Simulation summary

Task: estimate the DFT-PBEsol result for the (001) surface plane of titanium nickel silicide (TiNiSi<sub>2</sub>) (No. 59) (d<sub>slab</sub> = 14.5 Å).
Answer: surface energy 1.39 J m-2

Task: estimate the SevenNet-0 (machine-learned potential) result for the (110) surface plane of intermetallic IrNiCuAl<sub>3</sub> (No. 99) (d<sub>slab</sub> = 8.4 Å).
Answer: surface energy 1.23 J m-2

Task: estimate the DFT-PBE result for the (010) surface plane of scandium indium nitride (Sc<sub>3</sub>In<sub>2</sub>N<sub>5</sub>) (No. 71) (d<sub>slab</sub> = 6.9 Å).
Answer: surface energy 0.94 J m-2

Q: What does PET-OMAD-S (machine-learned potential) give for the (11-20) surface plane of Al<sub>5</sub>As<sub>4</sub>Sb (No. 160) (d<sub>slab</sub> = 6.1 Å)?
A: The surface energy is 0.74 J m-2.

Task: estimate the PET-MAD-S 1.6 (machine-learned potential) result for the (11-20) surface of wurtzite ZnTe (P63mc) (8.6 Å film).
Answer: surface energy 0.31 J m-2
In experiments on ZnTe (F-43m), the surface energy is 0.56 J/m² ((110) face, fracture energy, fracture experiments).

Task: estimate the DFT-PBEsol result for the (010) surface plane of thallium tantalum sulfide (TlTaS<sub>3</sub>) (No. 62) (d<sub>slab</sub> = 3.5 Å).
Answer: surface energy 0.31 J m-2

Task: estimate the TPSS result for the (11-20) surface plane of BiSb (bismuth antimonide) (No. 160) (d<sub>slab</sub> = 11.0 Å) (remark: doubtful: it includes the strain energy of another functional's geometry).
Answer: surface energy 0.37 J m-2

Task: estimate the DFT-r2SCAN result for the (11-20) surface plane of AlB2-type CaGa<sub>2</sub> (No. 191) (d<sub>slab</sub> = 8.6 Å) (remark: doubtful: it includes the strain energy of another functional's geometry).
Answer: surface energy 1.18 J m-2